tin lead silicide (Sn2Pb9Si) in P3m1 | GGA-PBEsol | bulk modulus: 33 GPa
silver gold sulfide (AgAuS2) in C2/m | rVV10 | bulk modulus: 39 GPa
ordered HfTe0.5Se0.5S4 in P-1 | HSE06+D3(BJ) | bulk modulus: 43 GPa
intermetallic TiIn3 in I4/mmm | GGA-PBEsol | bulk modulus: 84 GPa
Ba2Sc2Ag2SeS5 in Cm | MACE-MPA-0 (machine-learned potential) | bulk modulus: 54 GPa
sodium gold bromide (Na2AuBr) in Fm-3m | GGA-PBEsol | bulk modulus: 25 GPa
intermetallic SrMg2In3Pd2 in Cm | SevenNet-0 (machine-learned potential) | bulk modulus: 54 GPa
Ba2ZnIn in P4/mmm | HSE | bulk modulus: 22 GPa
titanium nitride (Ti6N) in P-31m | GFN1-xTB (tight binding) | bulk modulus: 172 GPa
ordered W2Si0.25Ge0.75 in P422 | MACE-MPA-0 (machine-learned potential) | bulk modulus: 338 GPa
Na2ZnOTe in P4/mmm | GGA-PBEsol | bulk modulus: 47 GPa
Li5NI2 in Immm | PET-OMAD-S (machine-learned potential) | bulk modulus: 25 GPa